Calculated properties

| formula | case | functional | remark | long-range migration barrier from the deepest site (charge +1) [eV] |
|---|---|---|---|---|
| H_i in a-InGaZnO4 (quench rate 270 K/ps) | 168-atom sample no. 1 | HISS | a learned potential made the glass; the activation energy is too high, to judge by measurements | 1.53 |